Simulation summary

PtTi3P2 (No. 63) was studied in r²SCAN+rVV10, where its magnetic moment equals 0.00 μB per atom.
Within r²SCAN, Nb2LuRb3O8 (No. 164) is found to have a magnetic moment of 0.00 μB per atom.
Within r²SCAN+rVV10, Sn2IrO6 (P21/c) is found to have a magnetic moment of 0.00 μB per atom.
Within r²SCAN, CaSr4Si2 (No. 26) (remark: the magnetic order is undecided) is found to have a magnetic moment of 0.06 μB per atom.
Within r²SCAN+U, Ge3MoO6 (No. 206) is found to have a magnetic moment of 0.00 μB per atom.
Within r²SCAN, Co2EuC2 (No. 139) is found to have a magnetic moment of 1.36 μB per atom.
Li4PbO4 (lithium orthoplumbate) (No. 63) was studied in r²SCAN, where its magnetic moment equals 0.00 μB per atom.
Ti2B2O7 (No. 12) was studied in r²SCAN, where its magnetic moment equals 0.00 μB per atom.
Within r²SCAN, Al(N3)3 (Pm-3m) is found to have a magnetic moment of 0.00 μB per atom.
Within r²SCAN, WTaO4 (No. 109) is found to have a magnetic moment of 0.00 μB per atom.
OsBaO3 (No. 194) was studied in r²SCAN, where its magnetic moment equals 0.00 μB per atom.
Within r²SCAN, Ti3AlN5 (No. 194) is found to have a magnetic moment of 0.00 μB per atom.
WVN3 (No. 156) was studied in r²SCAN, where its magnetic moment equals 0.01 μB per atom.
Within r²SCAN, SrTi3Ag5 (I4/mmm) (remark: the magnetic order is undecided) is found to have a magnetic moment of 0.00 μB per atom.
Eu3Dy2Si3 (I4/mcm) was studied in r²SCAN (remark: 4f moments left out; the magnetic order is undecided), where its magnetic moment equals 2.65 μB per atom.
Within r²SCAN, Sn3Pd13Ni4 (No. 123) (remark: the magnetic order is undecided) is found to have a magnetic moment of 0.00 μB per atom.